First-principles data

## Pca2_1 ZrO$_2$ (001) slab in vacuum (6 cation layers), polar axis: c, substitution: O → NH, number per face per cell: 1, cell area: 27 Å², face labels: by as-cut polarization
r²SCAN+rVV10 results
remark: not checked against measurements; the film left that phase as it relaxed, and what it became depends on the search
out-of-plane distance between metal-ion layers 1 and 2, numbered from the positively poled face: 2.643 Å
out-of-plane distance between metal-ion layers 2 and 3, numbered from the positively poled face: 2.651 Å
out-of-plane distance between metal-ion layers 3 and 4, numbered from the positively poled face: 2.645 Å
out-of-plane distance between metal-ion layers 4 and 5, numbered from the positively poled face: 2.651 Å
out-of-plane distance between metal-ion layers 5 and 6, numbered from the positively poled face: 2.643 Å

## model SiOCH: methylated a-SiO$_2$, 2.8 Si-CH$_3$ nm⁻², 1.4 OH nm⁻², 1,2,4-triazole adsorbed, supercell area of 1.45 nm²
ωB97M-V//r²SCAN+rVV10 results
remark: not checked against measurements; one patch of a glass that a learned potential made; the slab may have a lower form
molecular adsorption energy (negative if bound): -0.99 eV

## wurtzite GaN in P63mc, Al on Ga's site next to a vacancy of Ga, charge -1, spin 1, about C1 symmetry, nucleus: Ga with 4 N at 1.92 to 1.96 Å, 1.92 Å from the atom with the most spin, the 2nd highest in isotropic coupling's size of 3 such
r²SCAN on HSE06 geometries results
remark: the isotropic part lacks core polarization; in a test radical the isotropic part was over 25% off the all-electron value
⁶⁹Ga isotropic hyperfine coupling: -51.6 MHz
b(⁶⁹Ga) (axial hf term, A∥ = a + 2b): 0.52 MHz

## (111) facet of CaF$_2$, reaction Ca* + F* + Hhfac(g) → Ca(hfac)* + HF(g) at a top Ca atom (originally bonded to 7 F), cell area 1.52 nm²
ωB97M-V//r²SCAN+rVV10 results
remark: not checked against measurements
ΔE$_{uptake}$ of the ligand: 0.09 eV

## 4H-silicon carbide, Si-H pair ($\mathrm{Si_{C}}$–$\mathrm{H_{i}}$), 4H polytype, charge 0, spin 1/2, on the hexagonal site of C, about Cs symmetry, nucleus: Si with 3 C at 1.85 to 1.88 Å and 1 Si at 2.19 Å, 3.81 Å from the atom with the most spin
PBEsol on HSE06 geometries results
remark: this charge is never the stable one; the isotropic part lacks core polarization
isotropic hyperfine constant a(²⁹Si): -122 MHz
²⁹Si anisotropic hyperfine parameter b (with A∥ = a + 2b): -21.1 MHz

## atomic Sc adsorbed on Al/Sc-terminated Al3Sc(111) precovered with 13.8 Al per nm², A = 1.16 nm²
rev-vdW-DF2 results
shortest Sc-Al distance (adsorbate Sc, surface Al): 2.71 Å

## dissociation of adsorbed SiClF$_2$ into adsorbed SiClF and F on the Ni/Si-terminated NiSi(111) surface
harmonic transition-state theory on RPBE//rev-vdW-DF2 results
log10 of the forward rate coefficient in s⁻¹ at 200 °C: 3.7
log10 of the forward rate coefficient in s⁻¹ at 300 °C: 5.2
log10 of the forward rate coefficient in s⁻¹ at 400 °C: 6.3
log10 of the backward rate constant in site⁻¹ s⁻¹ at 300 °C and unit coverages: 2.5

## gallium antimonide (GaSb) in F-43m, no. 216, extrinsic Frank partial, partial with b = 1/3⟨111⟩ bounding a (111) stacking fault, ξ ∥ ⟨110⟩, lowest-energy core of those found, dipole supercell with cores 22 Å apart
HSE06 on r²SCAN geometries results
remark: this method missed its lab check; the cell has little or no gap, so it may not be converged; bands overlap or are partly filled
highest occupied level relative to the bulk VBM, over both cores (bulk band gap 0.78 eV): 0.24 eV
lowest unoccupied state above the bulk valence band maximum, over both dislocation cores, for a bulk band gap of 0.78 eV: 0.35 eV

## amorphous Ga2O3, O atom (bonded to 4 Ga at 1.94 to 2.04 Å), defect-free, quenched sample 4
r²SCAN with semicore states results
remark: such values missed their lab check; a learned potential made the glass
¹⁷O quadrupolar coupling constant C_Q: 2.43 MHz

## atomic H adsorbed on bare Ge(111), with adatoms and rest atoms (2×2), coverage of 0.60 × 10¹⁴ cm⁻²
r²SCAN+rVV10 results
remark: the gap nearly closes, so it's sensitive to the cell and method
shortest adsorbate–surface H–Ge distance: 1.54 Å

## 180° domain wall on (010) in polar orthorhombic (Pca21) Hf$_{0.5}$Zr$_{0.5}$O$_2$, with the tetragonal pattern kept and the polar layers shifted by half a cell, cations ordered in planes that alternate along b
r²SCAN+rVV10 results
remark: not checked against measurements
computed bandgap (of a single domain, on the supercell's k-mesh): 4.56 eV
computed bandgap (with the walls, on the supercell's k-mesh): 4.34 eV
ΔE$_v$ (relative to single domain): 0.19 eV
conduction band edge relative to a single domain's: -0.03 eV

## diamond (carbon), substitutional Nb, 1 × 10^20 defects per cm^3, each with charge -1 and 2 unpaired electrons, no phonon scattering by free carriers
r²SCAN + T-matrix and Boltzmann transport results
remark: this method missed its lab check on dopants that give free carriers; leaves out scattering by the defect's spin or reorientation
300 K lattice thermal conductivity with phonon MFPs boundary-limited to 20 nm: 60.4 W m⁻¹ K⁻¹
300 K lattice thermal conductivity with phonon MFPs boundary-limited to 100 nm: 157 W m⁻¹ K⁻¹
300 K lattice thermal conductivity with phonon MFPs boundary-limited to 1000 nm: 287 W m⁻¹ K⁻¹

## adsorbate-free Rh (111) facet, surface Rh atom (bonded to 9 Rh, and to Ti of the adsorbate; level with the adsorbate-free surface's top heavy atom) beside intact adsorbed TiCl4, coverage 1.01 × 10¹⁴ cm⁻²
r²SCAN ΔSCF on r²SCAN+rVV10 geometries results
remark: its lab check passed, but had no case like this
Rh 3d5/2 binding energy (referenced to the Fermi level, calibrated to one measured line): 307.42 eV
Rh 3d5/2 binding energy shift relative to the substrate peak: 0.20 eV
Rh 3d5/2 initial-state shift vs. the substrate line: -0.31 eV
final-state contribution to the Rh 3d5/2 core-level shift relative to the substrate peak: 0.51 eV

## single Pt atom on freestanding 1T-HfSe$_2$ monolayer with two Se vacancies at nearest sites on opposite faces
HSE06+rVV10 on r²SCAN+rVV10 geometries results
remark: the same calculation in r2SCAN+rVV10 missed its lab check; the empty opening is metastable
E$_b$ at the lowest-energy site, relative to the free atom (positive = bound): 7.38 eV
most favorable site energy, adatom on the perfect sheet as reference: -3.05 eV

## amorphous InGaZnO$_4$, In atom (bonded to 5 O; 2.90 Å from the defect) at an O vacancy (charge 0; the missing O was bonded to 1 In, 1 Ga and 1 Zn; nearest metals In at 1.8 Å, Zn at 1.9 Å, Ga at 2.3 Å, In at 2.9 Å and In at 3.5 Å)
DFT (r2SCAN) results
remark: such values missed their lab check, which had only other elements; a learned potential made the glass
¹¹⁵In quadrupolar coupling constant C_Q: 268 MHz
asymmetry parameter η of the electric field gradient tensor: 0.30

## aqueous Si-Ge oxidation by CH3CO3H (SiGe cluster model: Si(GeH$_3$)$_2$(OH)-GeH$_3$), explicit solvation by 3 extra waters, 1 molar etchant, oxidation in more than one elementary step
ωB97M-V/C-PCM//B3LYP-D4 results
remark: this method missed its lab check; ωB97M-V's barriers for Ge and SiGe are far above those from measured etch rates
Gibbs energy of activation at 25 °C taken as the largest increase from the reactants or any preceding minimum: 93.1 kJ mol⁻¹
per-bond log10 TST rate (rate in s⁻¹) for 1 M etchant at T = 25 °C: -3.5

## palladium (Pd) in Fm-3m, no. 225, solute element In at the (111)-oriented free surface, unreconstructed vicinal (557), step type: A (close-packed, square microfacet), terrace width: 13.4 Å, coverage: 1 In/8.2 Å of step
r²SCAN+rVV10 on rescaled PBEsol geometries results
remark: not checked against measurements; run without spin, though the metal is nearly magnetic; the binding is too near zero to tell its sign
step binding energy (most stable step site vs. most stable terrace site, positive if the step is favored): -0.01 eV
change in step energy per unit length on moving In from the terrace to the step: 1 meV/Å
log10 enrichment factor of the preferred step site over the preferred terrace site from dilute-limit Boltzmann statistics at 25 °C: -0.1
log10 enrichment factor of the preferred step site over the preferred terrace site from dilute-limit Boltzmann statistics at 200 °C: -0.1
log10 enrichment factor of the preferred step site over the preferred terrace site from dilute-limit Boltzmann statistics at 400 °C: 0.0

## oxidation of the Si-Si bond in the silicon cluster model SiH(SiH$_3$)$_2$-SiH$_3$ by HOCl in aqueous solution, 3 additional explicit water molecules, 1 M etchant, single-step oxidation
LC-ωPBE-D3(BJ)/SMD//B3LYP-D4 results
remark: this method missed its lab check
Gibbs energy of activation at 25 °C taken as the largest increase from the reactants or any preceding minimum: 123.7 kJ mol⁻¹
per-bond log10 TST rate (rate in s⁻¹) for 1 M etchant at T = 25 °C: -8.9

## otherwise clean silicon (001)-2×1 surface with one germanium atom just beneath the site, reaction SiH2* → SiH* + H* (decomposition of an adsorbed fragment; the group's H moves to a surface Si atom that is two bonds from its site) bridging the two atoms of one dimer (Si and Si), surface supercell of 2.36 nm²
r²SCAN+rVV10 results
ΔE$_{ZPE}$ of activation: -0.10 eV

## bare (0001) face of ruthenium, reaction HfCpCl3 → Hf(C5H5)Cl2* + Cl* (HfCpCl3 = trichloro(cyclopentadienyl)hafnium) at a full inhibitor layer of (dimethylamino)trimethylsilane (bound by SiMe3(NMe2) → SiC5H14N* + ½ H2; 1.9 per nm²), less one molecule per cell,, supercell area of 1.57 nm²
optB88-vdW//r²SCAN+rVV10 results
remark: not checked against measurements
adsorbed-product state energy with respect to the isolated reactants: -2.50 eV

## reaction WH2Cp2* + H* → WHCp2* + H2* on W(110)
rev-vdW-DF2 results
remark: the barrier may be far too high, as the path may not begin at the reactant's lowest pose
W-H separation at the saddle point for the dissociating bond: 2.56 Å
length of the forming H-H bond at the TS: 0.77 Å
ν‡ (magnitude of the imaginary frequency, fixed slab): 360 cm^-1
net charge on the adsorbate at the saddle point (Bader partitioning): -0.59 e
zero-point energy correction to the forward activation energy: -0.05 eV

## the reactant complex of the gas-phase oxidative addition CuI + HCl → CuHClI, singlet
PBE0-D3(BJ)//ωB97X-D3(BJ) results
remark: not checked against measurements
ΔH(298 K) relative to separated reactants: -70.8 kJ mol⁻¹

## the gas-phase dissociative electron attachment e⁻ + MoSF4 → MoSF3⁻ + F
B2GP-PLYP-D3(BJ)//ωB97X-D3(BJ) results
remark: not checked against measurements
minimum energy thermochemically required for the reaction at 0 K: 2.14 eV

## amorphous oxide of In and Ga in the atomic ratio 1:1, H atom (neighbours Ga at 1.58 Å (which has 3 O), In at 2.11 Å (3 O); nearest O at 2.58 and 2.68 Å) at an O vacancy holding one H (charge -1; as H on metal; the missing O was bonded to 2 In and 1 Ga; nearest metals Ga at 1.7 Å, In at 2.3 Å, In at 2.4 Å, Ga at 3.1 Å and In at 3.2 Å)
LAK on r²SCAN geometries results
remark: such values missed their lab check, which had only other elements; a learned potential made the glass; metals trap two of the electrons, and in HSE06 such forms are almost never as stable as charge +1
nuclear quadrupole coupling constant C_Q of ²H: 0.080 MHz
asymmetry parameter η of the electric field gradient tensor: 0.15

## a-HfSiO$_4$, reaction Hf-O + H2 → Hf-H + H-O of one molecule with one Hf-O bond, attack on Hf bonded to 6 O, cleaving one typical 2.06 Å bond to O that links 3 Hf, at 111° and 115° to that bond
PBE0-D3(BJ) on r²SCAN+rVV10 geometries results
remark: barely checked against measurements; a learned potential made the glass; other bonds change too; probably about 0.2 eV too low, to judge by coupled cluster on molecules; the search is unsure in glasses with a metal; the attacked bond doesn't fully break
transition-state energy relative to the gas-phase molecule and pristine glass: 1.54 eV
reaction barrier measured from the molecule's most stable state beside the bond: 1.59 eV

## bare cubic TaN(100), distorted, reaction Mo(CO)6 → Mo(CO)5* + CO*, supercell area of 1.54 nm²
r²SCAN+rVV10 results
remark: a structure isn't fully relaxed; the ideal slab's distortion is peculiar to this cell; the saddle may be that of another motion
transition-state Bader charge of the reacting Mo atom: 1.31 e
transition-state Bader charge of the reacting C atom: 0.50 e

## aqueous [Fe(NH3)4(H2O)2]²⁺, octahedral, quintet
B3LYP-D4/C-PCM with no outer waters results
remark: a species may have a lower form
O–H bond length for the most positively charged H: 0.970 Å
zero-point energy: 520.6 kJ mol⁻¹
CN_Fe: 6

## gaseous methoxytrimethylsilane (SiMe3(OMe)), Si atom (bonded to O and 3 C), isolated-molecule calculation
r²SCAN+rVV10 results
d(Si–O): 1.65 Å
length of the shortest silicon–carbon bond: 1.86 Å
maximum Si–C bond length: 1.87 Å

## gas-phase conversion of Rh(CH$_2$CHCH$_2$)(CO)$_2$ to Rh(SiH$_3$)(CO)$_2$ via silylation by SiH$_4$ with release of CH$_3$CHCH$_2$
PW6B95-D3(BJ)//ωB97X-D3(BJ) results
remark: not checked against measurements
relative enthalpy ΔH of the singlet TS in step 2 of 2 at 298 K (separated reactants as zero): 58.5 kJ mol⁻¹

## 180° domain wall on the (110) plane in tetragonal KNbO$_3$, biaxially strained by -2% in the plane perpendicular to the polarization
DFT (r2SCAN) results
remark: not checked against measurements; the path didn't fully converge
barrier to domain-wall propagation by one step, whole wall moving together: 174.8 mJ/m²

## the reaction SiI2N(CH3)2* → N(CH3)2* + SiI2* on Si-terminated hexagonal MoSi2(10-11)
harmonic transition-state theory on r²SCAN+rVV10//rev-vdW-DF2 results
remark: the same calculation in rev-vdW-DF2 missed its lab check on barriers; the barrier may be too low, as DFT didn't follow the whole path
log10 of the forward rate coefficient in s⁻¹ at 200 °C: 8.9
log10 of the forward rate coefficient in s⁻¹ at 300 °C: 9.7
log10 of the forward rate coefficient in s⁻¹ at 400 °C: 10.2

## β-Si$_3$N$_4$(0001) (NH$_2$: 6.0 nm⁻², NH: 6.0 nm⁻²), band of the antisymmetric Si-N stretch of NH bonded to two Si (one mode per cell) at the reacting site before the step N-H* + MoCl5 → N-MoCl4* + HCl, simulation cell of 1.5 nm²
DFT (PBEsol) results
remark: not checked against measurements; less sure, as it couples to atoms that were held; rough, from few k-points
in-plane infrared intensity I$_x$ + I$_y$ per cell: 520 km/mol